Computed values

amorphous form of InGaZnO$_{4}$, O atom (bonded to 2 In and 2 Zn; 3.21 Å from the defect) at interstitial H (charge -1; as a hydroxyl; nearest metals Zn at 2.4 Å, Zn at 2.6 Å, In at 2.8 Å, In at 2.8 Å and In at 2.9 Å); r2SCAN meta-GGA (remark: such values missed their lab check; a learned potential made the glass; it may ionize in a larger cell; metals trap two of the electrons, and in HSE06 such forms are almost never as stable as charge +1); C_Q(¹⁷O): -3.68 MHz; EFG tensor asymmetry: 0.55